First-principles data

r²SCAN predicts that CaAlCl5 (C2/c) (remark: doubtful) has an electron effective mass m* of 0.84 m_0.
r²SCAN predicts that Y4In3GaO12 (P-1) has an electron effective mass m* of 0.41 m_0.